Formula	Symmetry	System	Method	Remark	Result
[Hf(C₂H₃O₂)(OH)₅]²⁻ anion in water	-	distorted pentagonal bipyramidal, singlet, ligand bound by 2 carboxyl O; ligand, in any protonation state: acetate	B3LYP-D4/C-PCM with no outer waters	-	O-H bond length of the most positive H 0.966 Å; zero-point energy 293.4 kJ/mol; coordination number of Hf 7
OSG (SiCOH) with a Si-CH₂-Si to Si-O-Si ratio of 1:3 (Si₃₂C₁₆O₄₈H₃₂ cell)	-	one Ne atom, lowest-energy site in one cell, centered 2.33 Å from the nearest atom of the pristine glass, shortest contact Ne–H 2.45 Å	r2SCAN+rVV10	not checked against measurements; the glass is a bond-switching model	solution energy (from the free gas, negative if bound) -0.13 eV; zero-point correction to the solution energy 0.01 eV
Ir on W's site in amorphous W39Si23N38	-	mean over sites	r2SCAN	a learned potential made the glass	Bader charge of Ir -0.68 e; Bader volume of Ir 19.4 Å³; magnetic moment of Ir 0.0 μB; distance from Ir to its nearest atom 2.08 Å
amorphous SiO2 with 4.1 Si-CH3 per nm²	-	O atom (in a molecule with no bond to the surface; bonded to C and Si; one of 4 alike) of intact adsorbed Si(OEt)4, coverage 0.69 per nm²	r2SCAN ΔSCF on r2SCAN+rVV10 geometries	not checked against measurements; one small patch, and a learned potential made the glass	core-level O 1s binding-energy shift (relative to O bonded to C and Si in gaseous Si(OEt)4) -0.80 eV; initial-state part of the O 1s shift (relative to O bonded to C and Si in gaseous Si(OEt)4) -0.06 eV; final-state (screening) part of the O 1s shift (relative to O bonded to C and Si in gaseous Si(OEt)4) -0.74 eV
aqueous cleavage of the Si-O bond of SiF-O at a corner of the cube Si8O12, whose other corners bear H (a cluster model of SiO2) by H3PO4	-	plus 3 explicit H2O, etchant conc. 1 M, proceeding associatively	r2SCAN-D4/SMD//B3LYP-D4	this method missed its lab check	Gibbs energy barrier at 25 °C (largest rise from the reactants or any minimum reached first) 65.5 kJ/mol; log10 of the Eyring rate per bond in s⁻¹ (25 °C, 1 mol/L of etchant) 1.3
diamond cubic Si	Fd-3m	B on Si's site next to interstitial C, charge 0, spin 1/2, about C2v symmetry, nucleus: C with 1 B at 1.47 Å and 2 Si at 1.87 Å, part of the defect and with the most spin	PBEsol on HSE06 geometries	-	isotropic ¹³C hyperfine coupling a 35.3 MHz; axial ¹³C hyperfine coupling b (A∥ = a + 2b) 36.4 MHz; net spin on the atom (in its Voronoi cell) 0.409 electrons
wz-CoO(0001) with 5.7 bridging OH nm⁻², as a model of the native oxide on cobalt	-	reaction pyridine → C5H4N* + H* (by C-H scission), surface cell area 1.40 nm²	r2SCAN+rVV10	this method missed its lab check on barriers; a lower path may exist; other bonds change too	transition-state energy (relative to the separated reactants) -0.18 eV
product complex of the gas-phase silylation Ru(EtCp)2 + SiH4 → Ru(EtCp)(SiH3) + EtCpH	-	singlet; EtCpH: 1-ethylcyclopentadiene	PW6B95-D3(BJ)//ωB97X-D3(BJ)	not checked against measurements	enthalpy at 298 K relative to the separated reactants 45.2 kJ/mol